First-principles data

HSE06+D3 predicts that Cs2LiBi [P63/mmc] has an average volume per atom of 40 Å3/atom.